At the GGA-PBEsol level, In3PAs2 in I-4m2 (under -1.5% of biaxial strain in the (001) plane) shows an a of 4.198 Å and a c-axis length of 18.32 Å.

According to GGA-PBEsol, MgZn3Te4 in Amm2 (under -0.75% of biaxial strain in the (001) plane) has an a of 4.314 Å, a b of 8.652 Å and a c-axis length of 12.46 Å.

According to r²SCAN, a Si atom occupying a Ge lattice site (next to 4 Sn) in SnGe2 in P3m1 (1 in 16) has an a of 4.226 Å, a c-axis length of 10.35 Å, a mean distance between the dopant and its 4 nearest neighbours of 2.588 Å and a change in average atomic volume of -0.494 %.

At the PBE+D3(BJ) level, Sb2AsClBr2 in Pmn21 shows an a of 4.072 Å, a b of 8.750 Å, a c-axis length of 9.298 Å, a density ρ of 5.150 g/cc and a mean interlayer d-spacing of 8.750 Å.

At the GGA-PBE level, a Te atom occupying an As lattice site in GaAlAsSb in R3m (1 in 7) shows an a of 4.259 Å, a c-axis length of 20.96 Å, a mean distance between the dopant and its 4 nearest neighbours of 2.794 Å and a change in average atomic volume of 2.733 %.

According to GGA-PBE, a Bi atom occupying a Ti lattice site (site 1 of 2) in ZrTi4N5 in Immm (12.5% Bi) has an a of 3.134 Å, a b of 4.431 Å, a c-axis length of 15.69 Å, a mean distance between the dopant and its 6 nearest neighbours of 2.372 Å and a change in average atomic volume of 7.239 %.

According to r²SCAN, Cd6ZnTe7 in Cm has an a of 15.22 Å, a b of 4.586 Å, a c-axis length of 13.80 Å and a β (conventional cell) of 95.82 °.

At the GGA-PBEsol level, B2NAs in C2/m (under +3% of biaxial strain in the (010) plane (on the ordered crystal's own axes)) shows an a of 13.19 Å, a b of 2.586 Å and a c-axis length of 5.507 Å.

At the GGA-PBE level, CuOsO3 in R-3c shows an a of 5.165 Å and a c-axis length of 13.70 Å.

According to r²SCAN, a Pb atom occupying a Sn lattice site in SiSn in P-6m2 (12.5% Pb) has an a of 4.247 Å, a c-axis length of 7.018 Å, a mean distance between the dopant and its 4 nearest neighbours of 2.711 Å and a change in average atomic volume of 1.045 %.

According to GGA-PBE, Ni at a substitutional site in bcc Mo (1 in 32) has an a of 3.154 Å, a mean distance between the dopant and its 8 nearest neighbours of 2.745 Å and a change in average atomic volume of -0.798 %.

According to GGA-PBEsol, a B atom occupying a Si lattice site (site 4 of 4) in SiGe in P3m1 (1 in 16) has an a of 3.877 Å, a c-axis length of 12.79 Å, a mean distance between the dopant and its 4 nearest neighbours of 2.126 Å and a change in average atomic volume of -2.820 %.